Crystal; Space group; Functional; Result
orthorhombic Cs2Na2Te4Ti; #21; r2SCAN+rVV10; ΔE_f -1.1 eV atom⁻¹
rhombohedral CP3S3Y8; #166; DFT-r2SCAN; "PDOS(E_F) of yttrium 4d orbitals per eV per atom of Y 0.57; PDOS(E_F) of carbon 2p orbitals per eV per atom of C 0.034; PDOS(E_F) of phosphorus 3p orbitals per eV per atom of P 0.083; PDOS(E_F) of sulfur 3p orbitals per eV per atom of S 0.064"
orthorhombic copper metagermanate (CuGeO3); #55; DFT-r2SCAN; splitting between the top valence band and the next same-spin band 0.00 eV
rhombohedral Fe9LaTa2; #166; DFT-r2SCAN; "magnitude of C_Q(Ta) 330 MHz; highest nuclear quadrupole resonance frequency of tantalum 70.7 MHz"